First-principles data

[r2SCAN+rVV10] Cu2CrS4 (space group No. 121): heat of formation = -0.48 eV atom⁻¹
[DFT (LDA)] FePt5Zn4 (space group No. 123): calculated band gap Eg = 0.00 eV